First-principles data

## rhombohedral Mg2OsH6 (R-3, #148), gap: HSE06, wavelength: 532, thickness: 500
PBE with spin-orbit coupling, by independent particles and with the shift to HSE06's gap, at 532 nm results
refractive index at 532 nm, if that lies below the direct gap with spin-orbit coupling: 2.31
birefringence at 532 nm, if that lies below the direct gap with spin-orbit coupling: 0.000